Computed values

one C atom replacing Si in the vicinity of the SiO2/4H-SiC(1-100) interface, 1.3 Å into the amorphous SiO2 from interface 1, at a site bonded to 4 O by HSE06 (remark: one site in one model; shallow levels aren't counted) → q (stable for all EF in the 4H-SiC gap) 0.00 e